Relaxed structures from a DFT study of a neutral Y atom on Ga's site in H-covered GaN(000-1)

They can include metastable forms and reference structures, such as a clean host or a free molecule. Learned potentials proposed many of the starting structures, and made any amorphous part.

A slab (Ga59H27N63Y), relaxed in r2SCAN+rVV10 with the first 45 atoms held:
150
Lattice="11.0051 0 0 -5.5026 9.5307 0 0 0 27.5" pbc="T T F"
H 3.243 0.852 6
H 8.646 2.382 6
H -0.883 3.12 6
H -2.26 4.028 6
H 3.143 5.559 6
H 4.619 6.297 6
H 3.243 7.205 6
H -2.359 8.736 6
H -0.883 9.474 6
N 3.668 0 6.337
N -1.834 3.177 6.337
N 3.668 6.354 6.337
H 9.171 0 6.707
H 0.917 1.588 6.707
H 6.42 1.588 6.707
H 3.668 3.177 6.707
H 0.917 4.765 6.707
H 6.42 4.765 6.707
H -1.834 6.354 6.707
H -4.585 7.942 6.707
H 0.917 7.942 6.707
Ga 3.668 0 8.277
Ga 9.171 0 8.277
Ga 0.917 1.588 8.277
Ga 6.42 1.588 8.277
Ga -1.834 3.177 8.277
Ga 3.668 3.177 8.277
Ga 0.917 4.765 8.277
Ga 6.42 4.765 8.277
Ga -1.834 6.354 8.277
Ga 3.668 6.354 8.277
Ga -4.585 7.942 8.277
Ga 0.917 7.942 8.277
N 1.834 0 8.915
N 7.337 0 8.915
N -0.917 1.588 8.915
N 4.586 1.588 8.915
N 1.834 3.177 8.915
N 7.337 3.177 8.915
N -0.917 4.765 8.915
N 4.585 4.765 8.915
N -3.668 6.354 8.915
N 1.834 6.354 8.915
N -0.917 7.942 8.915
N 4.585 7.942 8.915
Ga 1.836 0.001 10.863
Ga 7.336 0 10.85
Ga -0.917 1.591 10.863
Ga 4.584 1.586 10.862
Ga 1.833 3.176 10.851
Ga 7.339 3.177 10.862
Ga -0.918 4.762 10.861
Ga 4.584 4.768 10.863
Ga -3.668 6.354 10.851
Ga 1.837 6.354 10.862
Ga -0.918 7.945 10.863
Ga 4.585 7.94 10.862
N 3.668 0 11.51
N 9.172 0 11.503
N 0.917 1.588 11.51
N 6.418 1.59 11.506
N -1.834 3.177 11.511
N 3.669 3.177 11.503
N 0.917 4.766 11.505
N 6.419 4.764 11.505
N -1.832 6.352 11.503
N 3.669 6.355 11.511
N -4.586 7.944 11.504
N 0.917 7.941 11.505
Ga 9.171 0.001 13.444
Ga 6.418 1.591 13.448
Ga 3.668 3.177 13.444
Ga 0.919 4.766 13.448
Ga 6.421 4.763 13.447
Ga -1.832 6.35 13.445
Ga -4.584 7.946 13.447
Ga 0.918 7.94 13.447
Ga 3.665 0 13.452
Ga 0.918 1.586 13.457
Ga 9.17 3.176 13.453
Ga 3.667 6.356 13.454
N 7.338 0.001 14.089
N 4.582 1.59 14.099
N 10.084 1.587 14.096
N 1.837 3.18 14.094
N 7.337 3.176 14.099
N -0.915 4.763 14.102
N 4.584 4.765 14.091
N -3.666 6.354 14.086
N 1.834 6.353 14.099
N -0.918 7.94 14.088
N 4.586 7.946 14.099
N -3.667 9.528 14.102
Ga 7.324 0.004 16.027
Ga -0.908 1.595 16.038
Ga 4.584 1.581 16.042
Ga 1.824 3.172 16.037
Ga 7.335 3.174 16.046
Ga -0.908 4.75 16.045
Ga 4.588 4.778 16.028
Ga 1.837 6.354 16.046
Ga 7.332 6.355 16.023
Ga -0.916 7.947 16.024
Ga 4.594 7.94 16.042
Ga 1.83 0.007 16.057
N 9.166 0.003 16.702
N 0.914 1.594 16.683
N 6.412 1.583 16.686
N -1.831 3.171 16.708
N 3.668 3.183 16.702
N 0.921 4.759 16.708
N 6.417 4.774 16.668
N -1.831 6.348 16.679
N 3.677 6.358 16.685
N 0.911 7.949 16.668
N 6.421 7.933 16.694
N -1.827 9.525 16.694
Ga 6.426 1.661 18.641
Ga 3.715 3.24 18.62
Ga 6.455 4.716 18.616
Ga -1.823 6.334 18.595
Ga 3.602 6.385 18.641
Ga 0.942 7.888 18.616
Ga -4.524 7.96 18.65
Ga -1.881 9.486 18.649
Ga 3.59 9.521 18.62
Ga 9.021 3.183 18.663
Ga 0.987 4.899 18.663
Y 0.901 1.617 18.957
N 4.557 1.591 19.219
N -0.9 4.735 19.219
N 4.626 4.832 19.222
N 7.357 6.315 19.217
N -0.893 7.905 19.217
N 4.597 7.968 19.219
N 1.757 9.529 19.222
N 7.268 3.194 19.293
N 1.854 6.422 19.293
N -3.574 9.366 19.4
N 9.756 1.576 19.486
N 2.011 3.458 19.486
H 4.55 1.604 20.239
H -0.912 4.757 20.24
H 4.636 4.808 20.241
H -3.634 6.322 20.236
H -0.907 7.897 20.236
H 4.589 7.981 20.239
H 1.773 9.508 20.241
H 9.294 1.586 20.393
H 2.233 3.863 20.393

A slab (Ga59H27N63Y), relaxed in r2SCAN+rVV10 with the first 45 atoms held:
150
Lattice="11.0051 0 0 -5.5026 9.5307 0 0 0 27.5" pbc="T T F"
H 3.243 0.852 6
H 8.646 2.382 6
H -0.883 3.12 6
H -2.26 4.028 6
H 3.143 5.559 6
H 4.619 6.297 6
H 3.243 7.205 6
H -2.359 8.736 6
H -0.883 9.474 6
N 3.668 0 6.337
N -1.834 3.177 6.337
N 3.668 6.354 6.337
H 9.171 0 6.707
H 0.917 1.588 6.707
H 6.42 1.588 6.707
H 3.668 3.177 6.707
H 0.917 4.765 6.707
H 6.42 4.765 6.707
H -1.834 6.354 6.707
H -4.585 7.942 6.707
H 0.917 7.942 6.707
Ga 3.668 0 8.277
Ga 9.171 0 8.277
Ga 0.917 1.588 8.277
Ga 6.42 1.588 8.277
Ga -1.834 3.177 8.277
Ga 3.668 3.177 8.277
Ga 0.917 4.765 8.277
Ga 6.42 4.765 8.277
Ga -1.834 6.354 8.277
Ga 3.668 6.354 8.277
Ga -4.585 7.942 8.277
Ga 0.917 7.942 8.277
N 1.834 0 8.915
N 7.337 0 8.915
N -0.917 1.588 8.915
N 4.586 1.588 8.915
N 1.834 3.177 8.915
N 7.337 3.177 8.915
N -0.917 4.765 8.915
N 4.585 4.765 8.915
N -3.668 6.354 8.915
N 1.834 6.354 8.915
N -0.917 7.942 8.915
N 4.585 7.942 8.915
Ga 1.837 0 10.861
Ga 7.336 0 10.851
Ga -0.918 1.591 10.863
Ga 4.584 1.587 10.864
Ga 1.835 3.177 10.851
Ga 7.339 3.177 10.861
Ga -0.918 4.763 10.863
Ga 4.584 4.767 10.863
Ga -3.669 6.354 10.851
Ga 1.837 6.354 10.861
Ga -0.918 7.945 10.863
Ga 4.585 7.94 10.863
N 3.668 0 11.51
N 9.172 0 11.503
N 0.917 1.587 11.505
N 6.419 1.59 11.505
N 3.669 3.177 11.509
N 9.169 3.177 11.511
N 0.917 4.767 11.505
N 6.419 4.764 11.505
N -1.833 6.354 11.503
N 3.668 6.354 11.51
N -4.585 7.945 11.506
N 0.917 7.94 11.506
Ga 9.171 0 13.444
Ga 0.919 1.587 13.447
Ga 6.42 1.591 13.447
Ga 0.919 4.767 13.447
Ga 6.42 4.763 13.447
Ga -1.834 6.354 13.444
Ga -4.583 7.947 13.449
Ga 0.92 7.937 13.449
Ga 3.666 0.001 13.452
Ga 3.668 3.177 13.455
Ga 9.165 3.177 13.454
Ga 3.666 6.353 13.452
N 1.835 0.003 14.109
N 7.337 0 14.088
N -0.917 1.588 14.089
N 4.587 1.586 14.095
N 1.831 3.177 14.093
N 7.333 3.177 14.109
N -0.917 4.766 14.089
N 4.587 4.768 14.095
N -3.669 6.354 14.088
N 1.835 6.351 14.109
N -0.917 7.942 14.09
N 4.586 7.943 14.09
Ga -0.912 1.601 16.026
Ga 4.588 1.584 16.037
Ga 1.829 3.177 16.036
Ga -0.912 4.753 16.026
Ga 4.588 4.769 16.037
Ga 7.324 6.356 16.025
Ga 4.594 7.932 16.026
Ga -0.909 7.953 16.026
Ga 1.821 9.529 16.025
Ga 1.838 0.007 16.062
Ga 7.328 3.177 16.063
Ga 1.838 6.346 16.062
N 9.171 0 16.663
N 0.909 1.599 16.704
N 6.415 1.576 16.704
N -1.831 3.177 16.683
N 3.668 3.177 16.678
N 0.909 4.755 16.704
N 6.415 4.778 16.704
N -1.834 6.354 16.663
N 3.682 6.356 16.704
N 0.916 7.946 16.684
N 6.418 7.939 16.684
N -1.821 9.529 16.704
Ga 9.171 0 18.57
Ga 9.074 3.177 18.634
Ga -1.834 6.354 18.57
Ga 0.966 7.859 18.635
Ga -4.537 8.026 18.635
Ga 0.892 1.518 18.665
Ga 6.494 1.601 18.666
Ga 0.892 4.836 18.665
Ga 6.494 4.752 18.666
Ga 3.62 6.411 18.665
Ga -1.882 9.473 18.665
Y 3.669 3.177 18.902
N 10.031 1.582 19.223
N -0.974 4.772 19.223
N -3.634 6.4 19.224
N -0.894 7.89 19.223
N 4.608 7.995 19.223
N 1.869 9.485 19.224
N 1.846 0.021 19.273
N 7.313 3.177 19.273
N 1.846 6.333 19.273
N 4.734 1.331 19.438
N 1.537 3.177 19.439
N 4.734 5.023 19.439
H 10.011 1.559 20.242
H -0.994 4.795 20.242
H -3.604 6.406 20.242
H -0.904 7.861 20.242
H 4.598 8.024 20.242
H 1.899 9.479 20.242
H 4.884 1.07 20.411
H 1.236 3.177 20.411
H 4.884 5.284 20.411

A slab (Ga59H27N63Y), relaxed in r2SCAN+rVV10 with the first 45 atoms held:
150
Lattice="11.0051 0 0 -5.5026 9.5307 0 0 0 27.5" pbc="T T F"
H 3.243 0.852 6
H 8.646 2.382 6
H -0.883 3.12 6
H -2.26 4.028 6
H 3.143 5.559 6
H 4.619 6.297 6
H 3.243 7.205 6
H -2.359 8.736 6
H -0.883 9.474 6
N 3.668 0 6.337
N -1.834 3.177 6.337
N 3.668 6.354 6.337
H 9.171 0 6.707
H 0.917 1.588 6.707
H 6.42 1.588 6.707
H 3.668 3.177 6.707
H 0.917 4.765 6.707
H 6.42 4.765 6.707
H -1.834 6.354 6.707
H -4.585 7.942 6.707
H 0.917 7.942 6.707
Ga 3.668 0 8.277
Ga 9.171 0 8.277
Ga 0.917 1.588 8.277
Ga 6.42 1.588 8.277
Ga -1.834 3.177 8.277
Ga 3.668 3.177 8.277
Ga 0.917 4.765 8.277
Ga 6.42 4.765 8.277
Ga -1.834 6.354 8.277
Ga 3.668 6.354 8.277
Ga -4.585 7.942 8.277
Ga 0.917 7.942 8.277
N 1.834 0 8.915
N 7.337 0 8.915
N -0.917 1.588 8.915
N 4.586 1.588 8.915
N 1.834 3.177 8.915
N 7.337 3.177 8.915
N -0.917 4.765 8.915
N 4.585 4.765 8.915
N -3.668 6.354 8.915
N 1.834 6.354 8.915
N -0.917 7.942 8.915
N 4.585 7.942 8.915
Ga 7.336 0 10.854
Ga 4.59 1.581 10.858
Ga 10.08 1.588 10.858
Ga 1.834 3.177 10.858
Ga 7.341 3.177 10.866
Ga -0.925 4.766 10.858
Ga 4.59 4.773 10.858
Ga -3.669 6.354 10.854
Ga 1.839 6.361 10.858
Ga -0.919 7.947 10.866
Ga 4.584 7.938 10.866
Ga -3.664 9.523 10.858
N 3.668 0.002 11.522
N 0.908 1.573 11.478
N 6.422 1.59 11.513
N -1.833 3.177 11.52
N 3.687 3.177 11.478
N 0.908 4.781 11.478
N 6.422 4.764 11.513
N -1.835 6.357 11.51
N 3.668 6.352 11.522
N 0.915 7.943 11.512
N 6.418 7.941 11.512
N 3.668 9.528 11.51
Ga 0.908 1.569 13.412
Ga 3.689 3.177 13.411
Ga 0.908 4.785 13.412
Ga 3.666 0.004 13.471
Ga 6.425 1.592 13.458
Ga -1.834 3.177 13.467
Ga 6.425 4.762 13.458
Ga 3.666 6.35 13.471
Ga -1.835 6.36 13.453
Ga 0.915 7.943 13.456
Ga 6.418 7.941 13.456
Ga 3.667 9.525 13.453
N 1.833 3.177 13.92
N 7.338 -0.001 14.102
N 4.588 1.593 14.118
N 10.087 1.583 14.11
N 7.339 3.177 14.12
N -0.918 4.771 14.11
N 4.588 4.761 14.118
N -3.667 6.355 14.102
N 1.83 6.355 14.121
N -0.918 7.945 14.114
N 4.585 7.94 14.114
N -3.672 9.53 14.121
Ga 7.331 6.357 16.044
Ga 1.828 9.528 16.044
Ga 10.051 1.549 16.059
Ga 4.657 1.568 16.07
Y 1.837 3.177 16.108
Ga 7.352 3.177 16.076
Ga -0.954 4.805 16.059
Ga 4.656 4.786 16.07
Ga 1.815 6.413 16.08
Ga 4.587 7.921 16.06
Ga -0.916 7.964 16.06
Ga -3.687 9.472 16.08
N 3.668 0.017 16.718
N 6.468 1.571 16.719
N -1.806 3.177 16.71
N 6.468 4.783 16.719
N 3.668 6.337 16.718
N -1.862 6.39 16.711
N 6.405 7.894 16.722
N 0.902 7.99 16.722
N 3.64 9.494 16.711
N 0.797 1.397 16.804
N 3.911 3.177 16.816
N 0.797 4.957 16.803
Ga -1.833 6.359 18.626
Ga 3.67 9.525 18.626
Ga 3.599 0 18.682
Ga 0.932 1.462 18.729
Ga 6.476 1.649 18.675
Ga 3.75 3.177 18.704
Ga 9.106 3.177 18.67
Ga 6.476 4.704 18.675
Ga 0.932 4.891 18.729
Ga 3.599 6.354 18.682
Ga 0.965 7.888 18.678
Ga -4.537 7.996 18.678
N 1.842 3.177 19.185
N 7.345 0.002 19.266
N 4.616 1.56 19.304
N 10.072 1.586 19.292
N 7.347 3.177 19.308
N -0.933 4.768 19.292
N 4.616 4.794 19.304
N -3.66 6.352 19.266
N -0.905 7.941 19.251
N 4.597 7.943 19.251
N 1.856 6.385 19.364
N -3.646 9.499 19.364
H 1.847 3.177 20.207
H 4.634 1.528 20.323
H 10.004 1.572 20.309
H -1.001 4.782 20.309
H 4.634 4.826 20.323
H -3.637 6.355 20.285
H -0.92 7.923 20.271
H 4.583 7.962 20.271
H 1.865 9.529 20.285

A slab (Ga59H27N63Y), relaxed in r2SCAN+rVV10 with the first 45 atoms held:
150
Lattice="11.0051 0 0 -5.5026 9.5307 0 0 0 27.5" pbc="T T F"
H 3.243 0.852 6
H 8.646 2.382 6
H -0.883 3.12 6
H -2.26 4.028 6
H 3.143 5.559 6
H 4.619 6.297 6
H 3.243 7.205 6
H -2.359 8.736 6
H -0.883 9.474 6
N 3.668 0 6.337
N -1.834 3.177 6.337
N 3.668 6.354 6.337
H 9.171 0 6.707
H 0.917 1.588 6.707
H 6.42 1.588 6.707
H 3.668 3.177 6.707
H 0.917 4.765 6.707
H 6.42 4.765 6.707
H -1.834 6.354 6.707
H -4.585 7.942 6.707
H 0.917 7.942 6.707
Ga 3.668 0 8.277
Ga 9.171 0 8.277
Ga 0.917 1.588 8.277
Ga 6.42 1.588 8.277
Ga -1.834 3.177 8.277
Ga 3.668 3.177 8.277
Ga 0.917 4.765 8.277
Ga 6.42 4.765 8.277
Ga -1.834 6.354 8.277
Ga 3.668 6.354 8.277
Ga -4.585 7.942 8.277
Ga 0.917 7.942 8.277
N 1.834 0 8.915
N 7.337 0 8.915
N -0.917 1.588 8.915
N 4.586 1.588 8.915
N 1.834 3.177 8.915
N 7.337 3.177 8.915
N -0.917 4.765 8.915
N 4.585 4.765 8.915
N -3.668 6.354 8.915
N 1.834 6.354 8.915
N -0.917 7.942 8.915
N 4.585 7.942 8.915
Ga 1.834 3.18 10.848
Ga 7.336 6.351 10.848
Ga 1.837 0 10.871
Ga 7.339 0 10.851
Ga 4.587 1.588 10.86
Ga 10.084 1.593 10.86
Ga 7.339 3.177 10.863
Ga -0.92 4.765 10.864
Ga 4.583 4.766 10.864
Ga 1.837 6.354 10.863
Ga -0.915 7.943 10.86
Ga 4.581 7.938 10.86
N 3.68 0 11.497
N 9.174 0 11.512
N 0.911 1.598 11.492
N 6.422 1.589 11.508
N -1.835 3.18 11.513
N 3.668 3.175 11.512
N 0.915 4.768 11.508
N 6.417 4.763 11.508
N -1.834 6.356 11.512
N 3.667 6.351 11.513
N 0.919 7.942 11.508
N 6.413 7.933 11.492
Ga 3.673 0 13.438
Ga 0.914 1.593 13.433
Ga 6.425 1.588 13.449
Ga 0.914 4.77 13.449
Ga 6.416 4.761 13.449
Ga 0.923 7.943 13.449
Ga 6.417 7.938 13.433
Ga 9.174 0 13.457
Ga -1.837 3.182 13.455
Ga 3.667 3.174 13.457
Ga 3.666 6.349 13.455
Ga -1.836 6.357 13.457
N 1.834 0 13.997
N 7.34 0 14.107
N 4.592 1.59 14.108
N 10.084 1.593 14.108
N 1.832 3.183 14.107
N 7.336 3.177 14.101
N -0.919 4.769 14.109
N 4.584 4.762 14.109
N 7.334 6.348 14.107
N 1.834 6.354 14.101
N -0.911 7.941 14.108
N 4.582 7.938 14.108
Ga 7.336 3.177 16.047
Ga 1.834 6.354 16.047
Ga 7.344 0 16.052
Ga 4.662 1.595 16.052
Ga 10.044 1.652 16.052
Ga 1.801 3.247 16.051
Ga -0.921 4.772 16.053
Ga 4.582 4.759 16.053
Ga 7.304 6.284 16.051
Ga -0.84 7.936 16.052
Ga 4.541 7.879 16.052
Y 1.834 0 16.24
N 9.194 0 16.706
N 6.473 1.594 16.713
N 3.656 3.157 16.706
N 9.139 3.22 16.713
N 6.398 4.716 16.713
N 0.895 4.814 16.713
N 3.636 6.31 16.713
N -1.846 6.374 16.706
N 0.971 7.937 16.713
N 3.95 0 16.801
N 0.776 1.833 16.802
N 6.279 7.698 16.802
Ga 9.172 0 18.624
Ga 3.667 3.176 18.623
Ga -1.835 6.355 18.623
Ga 3.691 0 18.713
Ga 0.906 1.608 18.713
Ga 6.472 1.66 18.665
Ga 9.082 3.187 18.665
Ga 6.455 4.684 18.665
Ga 0.953 4.847 18.665
Ga 3.58 6.344 18.665
Ga 0.97 7.871 18.665
Ga 6.408 7.923 18.713
N 1.834 0 19.021
N 7.333 0 19.247
N -0.916 4.762 19.246
N 4.587 4.768 19.246
N 4.607 1.613 19.297
N 10.056 1.595 19.297
N 1.844 3.208 19.297
N 7.337 3.177 19.338
N 7.347 6.323 19.297
N 1.834 6.354 19.338
N -0.896 7.918 19.297
N 4.554 7.936 19.297
H 7.354 0 20.266
H 9.982 1.585 20.313
H 4.635 1.681 20.313
H 1.89 3.267 20.314
H -0.926 4.78 20.266
H 4.577 4.751 20.266
H -3.613 6.264 20.314
H -0.867 7.849 20.313
H 4.48 7.945 20.313

A slab (Ga59H27N63Y), relaxed in r2SCAN+rVV10 with the first 45 atoms held:
150
Lattice="11.0051 0 0 -5.5026 9.5307 0 0 0 27.5" pbc="T T F"
H 3.243 0.852 6
H 8.646 2.382 6
H -0.883 3.12 6
H -2.26 4.028 6
H 3.143 5.559 6
H 4.619 6.297 6
H 3.243 7.205 6
H -2.359 8.736 6
H -0.883 9.474 6
N 3.668 0 6.337
N -1.834 3.177 6.337
N 3.668 6.354 6.337
H 9.171 0 6.707
H 0.917 1.588 6.707
H 6.42 1.588 6.707
H 3.668 3.177 6.707
H 0.917 4.765 6.707
H 6.42 4.765 6.707
H -1.834 6.354 6.707
H -4.585 7.942 6.707
H 0.917 7.942 6.707
Ga 3.668 0 8.277
Ga 9.171 0 8.277
Ga 0.917 1.588 8.277
Ga 6.42 1.588 8.277
Ga -1.834 3.177 8.277
Ga 3.668 3.177 8.277
Ga 0.917 4.765 8.277
Ga 6.42 4.765 8.277
Ga -1.834 6.354 8.277
Ga 3.668 6.354 8.277
Ga -4.585 7.942 8.277
Ga 0.917 7.942 8.277
N 1.834 0 8.915
N 7.337 0 8.915
N -0.917 1.588 8.915
N 4.586 1.588 8.915
N 1.834 3.177 8.915
N 7.337 3.177 8.915
N -0.917 4.765 8.915
N 4.585 4.765 8.915
N -3.668 6.354 8.915
N 1.834 6.354 8.915
N -0.917 7.942 8.915
N 4.585 7.942 8.915
Ga 10.072 1.59 10.847
Ga 1.841 3.188 10.836
Ga -3.659 9.517 10.847
Ga 7.332 0.001 10.853
Ga 4.582 1.586 10.872
Ga 7.335 3.175 10.865
Ga -0.917 4.761 10.872
Ga 4.585 4.772 10.866
Ga -3.666 6.35 10.854
Ga 1.84 6.356 10.865
Ga -0.917 7.94 10.866
Ga 4.585 7.941 10.872
N 0.915 1.585 11.369
N 6.417 1.589 11.521
N 3.673 3.181 11.522
N 9.165 3.178 11.529
N 0.918 4.772 11.523
N 6.419 4.764 11.51
N -1.832 6.352 11.519
N 3.669 6.355 11.527
N 0.916 7.941 11.51
N 6.42 7.937 11.524
N -1.831 9.526 11.529
N 3.663 9.528 11.521
Ga 6.407 1.59 13.471
Ga 3.719 3.227 13.472
Ga 9.101 3.195 13.479
Ga 0.936 4.835 13.475
Ga 6.421 4.763 13.456
Ga -1.827 6.342 13.468
Ga 3.673 6.365 13.477
Ga 0.918 7.94 13.456
Ga 6.439 7.876 13.475
Ga -1.787 9.481 13.481
Ga 3.6 9.512 13.472
Y 0.919 1.586 13.558
N 4.568 1.59 14.121
N 7.286 3.186 14.133
N -0.909 4.751 14.121
N 4.619 4.803 14.126
N 7.355 6.305 14.123
N 1.85 6.402 14.133
N -0.883 7.902 14.125
N 4.594 7.958 14.121
N 1.784 9.521 14.124
N 9.841 1.587 14.198
N 1.959 3.391 14.197
N -3.545 9.316 14.21
Ga 4.591 1.581 16.069
Ga 10.021 1.597 16.101
Ga 1.86 3.24 16.1
Ga 7.325 3.182 16.084
Ga -0.912 4.757 16.069
Ga 4.599 4.782 16.068
Ga 7.328 6.342 16.065
Ga 1.835 6.366 16.084
Ga -0.902 7.943 16.066
Ga 4.59 7.934 16.069
Ga -3.632 9.467 16.122
Ga 1.813 9.527 16.067
N 0.914 1.595 16.627
N 6.418 1.583 16.727
N -1.844 3.199 16.748
N 3.694 3.182 16.745
N 0.903 4.784 16.749
N 6.416 4.771 16.738
N -1.835 6.356 16.721
N 3.674 6.353 16.727
N 0.914 7.949 16.738
N 6.405 7.908 16.748
N -1.798 9.526 16.748
N 3.652 9.511 16.745
Ga 0.953 1.526 18.61
Ga -1.836 6.356 18.637
Ga 3.606 0.001 18.696
Ga 6.459 1.656 18.684
Ga 3.68 3.179 18.656
Ga 9.087 3.188 18.699
Ga 6.456 4.701 18.69
Ga 0.95 4.843 18.699
Ga 3.59 6.354 18.684
Ga 0.955 7.878 18.69
Ga -4.555 7.997 18.697
Ga 3.661 9.521 18.656
N -0.907 1.593 19.235
N 1.826 3.171 19.236
N 1.827 0.014 19.279
N 7.329 0.003 19.279
N 4.592 1.587 19.284
N 7.33 3.177 19.339
N -0.92 4.77 19.283
N 4.587 4.774 19.278
N -3.668 6.353 19.279
N 1.837 6.36 19.339
N -0.916 7.941 19.279
N 4.583 7.936 19.284
H 7.339 0.007 20.298
H -0.866 1.574 20.254
H 4.596 1.606 20.304
H 1.821 3.125 20.255
H -0.936 4.798 20.302
H 4.578 4.768 20.298
H -3.638 6.342 20.298
H -0.922 7.911 20.298
H 4.565 7.942 20.303

A slab (Ga59H27N63Y), relaxed in r2SCAN+rVV10 with the first 45 atoms held:
150
Lattice="11.0051 0 0 -5.5026 9.5307 0 0 0 27.5" pbc="T T F"
H 3.243 0.852 6
H 8.646 2.382 6
H -0.883 3.12 6
H -2.26 4.028 6
H 3.143 5.559 6
H 4.619 6.297 6
H 3.243 7.205 6
H -2.359 8.736 6
H -0.883 9.474 6
N 3.668 0 6.337
N -1.834 3.177 6.337
N 3.668 6.354 6.337
H 9.171 0 6.707
H 0.917 1.588 6.707
H 6.42 1.588 6.707
H 3.668 3.177 6.707
H 0.917 4.765 6.707
H 6.42 4.765 6.707
H -1.834 6.354 6.707
H -4.585 7.942 6.707
H 0.917 7.942 6.707
Ga 3.668 0 8.277
Ga 9.171 0 8.277
Ga 0.917 1.588 8.277
Ga 6.42 1.588 8.277
Ga -1.834 3.177 8.277
Ga 3.668 3.177 8.277
Ga 0.917 4.765 8.277
Ga 6.42 4.765 8.277
Ga -1.834 6.354 8.277
Ga 3.668 6.354 8.277
Ga -4.585 7.942 8.277
Ga 0.917 7.942 8.277
N 1.834 0 8.915
N 7.337 0 8.915
N -0.917 1.588 8.915
N 4.586 1.588 8.915
N 1.834 3.177 8.915
N 7.337 3.177 8.915
N -0.917 4.765 8.915
N 4.585 4.765 8.915
N -3.668 6.354 8.915
N 1.834 6.354 8.915
N -0.917 7.942 8.915
N 4.585 7.942 8.915
Ga 4.593 1.573 10.847
Ga 1.82 3.177 10.835
Ga 4.593 4.781 10.847
Ga 1.838 0.002 10.871
Ga 10.083 1.592 10.866
Ga 7.338 3.177 10.871
Ga -0.922 4.762 10.866
Ga -3.667 6.358 10.854
Ga 1.838 6.352 10.871
Ga -0.915 7.942 10.866
Ga 4.588 7.943 10.866
Ga 1.836 9.526 10.854
N 3.672 3.177 11.364
N 9.173 0 11.51
N 0.912 1.586 11.524
N 6.425 1.585 11.523
N 9.169 3.177 11.527
N 0.912 4.768 11.523
N 6.425 4.769 11.523
N -1.832 6.354 11.51
N 3.67 6.36 11.529
N -4.584 7.945 11.521
N 0.918 7.94 11.521
N -1.833 9.525 11.529
Ga 9.171 0 13.455
Ga 6.471 1.541 13.475
Ga 0.851 1.568 13.475
Y 3.668 3.177 13.55
Ga 9.156 3.177 13.477
Ga 0.851 4.786 13.475
Ga 6.471 4.813 13.475
Ga -1.834 6.354 13.455
Ga 3.684 6.421 13.48
Ga 0.925 7.929 13.472
Ga -4.578 7.956 13.472
Ga -1.818 9.463 13.48
N 1.842 0.015 14.129
N 10.038 1.578 14.126
N 7.319 3.177 14.129
N -0.967 4.776 14.127
N 1.842 6.339 14.129
N -3.634 6.393 14.125
N -0.9 7.893 14.126
N 4.603 7.992 14.126
N 1.868 9.492 14.125
N 4.708 1.377 14.198
N 1.589 3.177 14.197
N 4.708 4.977 14.198
Ga 1.834 0 16.087
Ga 4.628 1.516 16.102
Ga 10.081 1.592 16.069
Ga 1.75 3.177 16.101
Ga 7.336 3.177 16.087
Ga -0.924 4.761 16.069
Ga 4.628 4.838 16.102
Ga -3.668 6.362 16.067
Ga 1.834 6.353 16.087
Ga -0.91 7.938 16.069
Ga 4.593 7.947 16.069
Ga 1.834 9.522 16.067
N 3.668 3.177 16.629
N 9.171 0 16.733
N 0.896 1.574 16.75
N 6.443 1.577 16.75
N -1.827 3.177 16.727
N 0.896 4.78 16.75
N 6.443 4.777 16.75
N -1.834 6.354 16.733
N 3.667 6.38 16.749
N 0.914 7.949 16.728
N 6.416 7.936 16.728
N -1.836 9.505 16.749
Ga 9.171 0 18.646
Ga 3.668 3.177 18.564
Ga -1.834 6.354 18.646
Ga 0.949 1.513 18.701
Ga 6.469 1.654 18.701
Ga 9.096 3.177 18.685
Ga 6.469 4.7 18.701
Ga 0.949 4.841 18.701
Ga 3.587 6.364 18.7
Ga 0.955 7.878 18.685
Ga -4.548 8.007 18.685
Ga -1.916 9.521 18.7
N 4.581 1.596 19.236
N 1.843 3.177 19.236
N 4.581 4.758 19.236
N -0.92 1.591 19.278
N 7.343 3.177 19.346
N -0.92 4.762 19.278
N -3.669 6.358 19.278
N 1.831 6.359 19.345
N -0.913 7.941 19.278
N 4.589 7.943 19.278
N -3.671 9.525 19.346
N 1.833 9.527 19.278
H 10.063 1.579 20.297
H 4.548 1.653 20.254
H 1.909 3.177 20.254
H 4.548 4.701 20.254
H -0.942 4.775 20.297
H -3.647 6.37 20.298
H -0.913 7.916 20.297
H 4.589 7.968 20.297
H 1.855 9.514 20.298
